Computed values

Formula, Symmetry, Functional, Magnitude of e²qQ/h at the Al site [MHz], Al NQR frequency ν_NQR (highest line) [MHz]
Ti3Pt3Al2, P63/mcm, r²SCAN, 1.29, 0.388